First-principles data

- SrPdZn2Si (space group Imm2): r²SCAN E_f -0.49 eV/atom
- K2Pd3PaS6 (space group Fmmm): r²SCAN calculated band gap with SOC 0.00 eV
- ordered Cs0.5Rb0.5Au (space group Amm2): HSE calculated smallest direct gap 0.32 eV, calculated band gap with SOC 0.23 eV, calculated minimum direct band gap with spin-orbit coupling 0.32 eV
- RbH2Cl3 (space group C2/c): r2SCAN shifted to the HSE06 gap long-wavelength refractive index 1.59, high-frequency dielectric constant 2.53, real part of the complex refractive index at 589 nm 1.61, optical birefringence (λ → ∞) 0.135, Δn at 589 nm 0.144, V_d 48